Calculated properties

When the (001) surface of PdAg2 in Pnma (4.5 Å film) is calculated with HISS (remark: doubtful), the density of electronic states g(E) within roughly 0.2 eV on either side of the Fermi level is 0.268 states/eV per atom.